Simulation summary

gas-phase formation of SnF2 and HCl from SnClF and HF by protonolysis; transition-state theory with Eckart tunneling on CCSD(T)//ωB97X-D3(BJ) (remark: the same calculation in ωB97M-V missed its lab check on rates; overstated, as the saddle lies below the reactants; its basis overbinds saddles with such heavy atoms, so the barrier is probably too low); log10 of the rate constant in cm³ molecule⁻¹ s⁻¹ (100 °C, high-pressure limit) -13.2; log10 of the rate constant in cm³ molecule⁻¹ s⁻¹ (200 °C, high-pressure limit) -13.1; log10 of the rate constant in cm³ molecule⁻¹ s⁻¹ (300 °C, high-pressure limit) -13.1; log10 of the rate constant in cm³ molecule⁻¹ s⁻¹ (400 °C, high-pressure limit) -13.0
BAs (F-43m) with Te on 1.56% of the As sites (5.7×10²⁰ cm⁻³), periodic array of neutral dopants, at the undoped r2SCAN lattice, no spin-orbit coupling; HSE06 on r²SCAN geometries (remark: not checked against measurements); Fermi level above the conduction band edge (undoped host with as many electrons in rigid bands) 0.205 eV; density of states at the Fermi level (undoped host with as many electrons in rigid bands) 4.5e+21 per eV per cm³
2H-MoTe2 (P63/mmc) with Br on 2.08% of the Te sites (5.4×10²⁰ cm⁻³), bulk layered crystal, periodic array of neutral dopants, at the undoped r2SCAN+rVV10 lattice, site symmetry m, no spin-orbit coupling; TASK on r²SCAN+rVV10 geometries (remark: not checked against measurements; another form is close in energy, and other methods may prefer it); shift on doping of the lowest level into which the valence band edge splits (minority spin) -0.029 eV; spectral weight of the lowest level into which the valence band edge splits (minority spin) 65 %; shift on doping of the second-lowest level into which the valence band edge splits (minority spin) 0.043 eV; spectral weight of the second-lowest level into which the valence band edge splits (minority spin) 30 %
niobium subnitride (P-31m), Be diffusion via vacancies, substituting for Nb, as a complex with a vacant Nb site; DFT (r2SCAN) (remark: not checked against measurements); solute-vacancy binding energy (positive if they attract) 0.32 eV
hafnium zirconate (Pc), Sc–F defect pair (ScHf–FO), polar orthorhombic phase, Hf and Zr in alternate (001) planes, charge +1, spin 1/2, on the O site with 2 Hf and 1 Zr at a mean 2.11 Å, about C1 symmetry, nucleus: O with 2 Zr at 2.03 to 2.27 Å and 1 Hf at 2.12 Å, 2.56 Å from the atom with the most spin; hybrid DFT (HSE06) (remark: a lower, rearranged state exists); net p spin on the atom (in its PAW sphere) 0.087 electrons
fluorinated bixbyite In2O3(111), F areal density 3.4 × 10¹⁴ cm⁻², ligand transfer F* + Ga(NMe2)3 → NMe2* + GaF(NMe2)2, which hands NMe2 to a top In atom (originally bonded to 3 O and 3 F), A = 1.78 nm² per surface cell; rev-vdW-DF2//r²SCAN+rVV10 (remark: not checked against measurements); reaction energy (from the separated reactants to the separated products, in the surface's lowest form found) 0.02 eV
magnesium monoxide, Ti–Al defect pair (TiMg–AlMg), charge 0, spin 3/2, about C2v symmetry, nucleus: Ti with 6 O at 2.23 to 2.24 Å, part of the defect and with the most spin; r²SCAN on HSE06 geometries (remark: not checked against measurements; the sign means little, as η is near 1); quadrupole coupling eQVzz/h of ⁴⁷Ti -15.3 MHz
gallium mononitride, Os dopant on a Ga site (OsGa), charge +3, spin 1, about C3v symmetry, nucleus: Ga with 4 N at 1.91 to 2.09 Å, 3.24 Å from the atom with the most spin, mean of 3 alike; PBEsol on HSE06 geometries; quadrupole coupling eQVzz/h of ⁶⁹Ga 44.3 MHz; net spin on the atom (in its Voronoi cell) 0.017 electrons